r2SCAN+rVV10 run on a 5-layer stack of MoS2 in AbA BcB AbA BcB CaC stacking, sites lettered from the bottom, anions in capitals (remark: not checked against measurements) finished: V_2 − V_1 (mean electrostatic potential at each layer's atoms, layers numbered from the bottom) = -45.8 mV, areal density of electrons transferred upward from layer 1 to layer 2 = 1.69 ×10¹² cm⁻², V_3 − V_2 (mean electrostatic potential at each layer's atoms, layers numbered from the bottom) = 54.6 mV, areal density of electrons transferred upward from layer 2 to layer 3 = -1.81 ×10¹² cm⁻², V_4 − V_3 (mean electrostatic potential at each layer's atoms, layers numbered from the bottom) = -55.8 mV, areal density of electrons transferred upward from layer 3 to layer 4 = 1.79 ×10¹² cm⁻²
HSE06 on r2SCAN+rVV10 geometries run on 5-layer stack of WS2 in AbA CaC AbA BaB AcA stacking, stacking notation starts at the bottom, capitals mark anions (remark: not checked against measurements) finished: V_2 − V_1 (mean electrostatic potential at each layer's atoms, layers numbered from the bottom) = 54.3 mV, V_3 − V_2 (mean electrostatic potential at each layer's atoms, layers numbered from the bottom) = -49.3 mV, V_4 − V_3 (mean electrostatic potential at each layer's atoms, layers numbered from the bottom) = -0.5 mV, V_5 − V_4 (mean electrostatic potential at each layer's atoms, layers numbered from the bottom) = -54.1 mV
DFT-LDA run on stack of α-In2Se3 (fourfold side down), α-In2Se3 (fourfold side up) and α-In2Se3 (fourfold side down) (bottom to top) in AbBcA CbAaC BcCaB stacking, stacking notation starts at the bottom, capitals mark anions (remark: not checked against measurements) finished: V_2 − V_1 (mean electrostatic potential at each layer's atoms, layers numbered from the bottom) = -40.9 mV, V_3 − V_2 (mean electrostatic potential at each layer's atoms, layers numbered from the bottom) = -6.4 mV
HSE06 on r2SCAN+rVV10 geometries run on 5-layer stack of WSe2 in AbA CaC AcA BaB AbA stacking, stacking notation starts at the bottom, capitals mark anions (remark: not checked against measurements) finished: V_2 − V_1 (mean electrostatic potential at each layer's atoms, layers numbered from the bottom) = 51.3 mV, V_3 − V_2 (mean electrostatic potential at each layer's atoms, layers numbered from the bottom) = 1.2 mV, V_4 − V_3 (mean electrostatic potential at each layer's atoms, layers numbered from the bottom) = 44.5 mV, V_5 − V_4 (mean electrostatic potential at each layer's atoms, layers numbered from the bottom) = -7.1 mV
optB86b-vdW run on a 3-layer stack of MoSi2N4 in AbBcBbA BcCaCcB CbBaBbC stacking, sites lettered from the bottom, anions in capitals (remark: not checked against measurements) finished: V_2 − V_1 (mean electrostatic potential at each layer's atoms, layers numbered from the bottom) = 139.3 mV, V_3 − V_2 (mean electrostatic potential at each layer's atoms, layers numbered from the bottom) = -0.5 mV
HSE06 on r2SCAN+rVV10 geometries run on a 5-layer stack of InSe in AbbA CaaC AbbA CaaC AbbA stacking, sites lettered from the bottom, anions in capitals (remark: not checked against measurements) finished: V_2 − V_1 (mean electrostatic potential at each layer's atoms, layers numbered from the bottom) = 13.7 mV, V_3 − V_2 (mean electrostatic potential at each layer's atoms, layers numbered from the bottom) = 0.5 mV, V_4 − V_3 (mean electrostatic potential at each layer's atoms, layers numbered from the bottom) = -0.5 mV, V_5 − V_4 (mean electrostatic potential at each layer's atoms, layers numbered from the bottom) = -13.7 mV
r2SCAN+rVV10 run on a 3-layer stack of BN in Ab Bc Ca stacking, sites lettered from the bottom, anions in capitals (remark: not checked against measurements) finished: V_2 − V_1 (mean electrostatic potential at each layer's atoms, layers numbered from the bottom) = 140.0 mV, areal density of electrons transferred upward from layer 1 to layer 2 = -3.23 ×10¹² cm⁻², V_3 − V_2 (mean electrostatic potential at each layer's atoms, layers numbered from the bottom) = 95.1 mV, areal density of electrons transferred upward from layer 2 to layer 3 = -2.92 ×10¹² cm⁻²
r2SCAN+rVV10 run on stack of α-In2Se3-type Ga2Se3 (fourfold side up), α-In2Se3-type Ga2Se3 (fourfold side down) and α-In2Se3-type Ga2Se3 (fourfold side down) (bottom to top) in AcBbA BcCaB CaAbC stacking, stacking notation starts at the bottom, capitals mark anions (remark: not checked against measurements; rough, as the gap is nearly or fully closed) finished: V_2 − V_1 (mean electrostatic potential at each layer's atoms, layers numbered from the bottom) = 9.3 mV, areal density of electrons transferred upward from layer 1 to layer 2 = 0.18 ×10¹² cm⁻², V_3 − V_2 (mean electrostatic potential at each layer's atoms, layers numbered from the bottom) = -1175.2 mV, areal density of electrons transferred upward from layer 2 to layer 3 = -2.73 ×10¹² cm⁻²
rev-vdW-DF2 with spin-orbit coupling run on a 6-layer stack of MoSe2 in AbA BcB CaC AbA BcB CaC stacking, sites lettered from the bottom, anions in capitals (remark: not checked against measurements) finished: V_2 − V_1 (mean electrostatic potential at each layer's atoms, layers numbered from the bottom) = -43.8 mV, V_3 − V_2 (mean electrostatic potential at each layer's atoms, layers numbered from the bottom) = -54.9 mV, V_4 − V_3 (mean electrostatic potential at each layer's atoms, layers numbered from the bottom) = -54.8 mV, V_5 − V_4 (mean electrostatic potential at each layer's atoms, layers numbered from the bottom) = -54.8 mV, V_6 − V_5 (mean electrostatic potential at each layer's atoms, layers numbered from the bottom) = -63.3 mV
rev-vdW-DF2 run on 5-layer stack of GaS in AbbA BccB CaaC AbbA BccB stacking, stacking notation starts at the bottom, capitals mark anions (remark: not checked against measurements) finished: V_2 − V_1 (mean electrostatic potential at each layer's atoms, layers numbered from the bottom) = -9.7 mV, V_3 − V_2 (mean electrostatic potential at each layer's atoms, layers numbered from the bottom) = -16.0 mV, V_4 − V_3 (mean electrostatic potential at each layer's atoms, layers numbered from the bottom) = -16.0 mV, V_5 − V_4 (mean electrostatic potential at each layer's atoms, layers numbered from the bottom) = -22.6 mV
optB86b-vdW run on 4-layer stack of H-MoTe2 in AbA BcB CbC AcA stacking, stacking notation starts at the bottom, capitals mark anions (remark: not checked against measurements) finished: V_2 − V_1 (mean electrostatic potential at each layer's atoms, layers numbered from the bottom) = -44.2 mV, V_3 − V_2 (mean electrostatic potential at each layer's atoms, layers numbered from the bottom) = 0.0 mV, V_4 − V_3 (mean electrostatic potential at each layer's atoms, layers numbered from the bottom) = 44.2 mV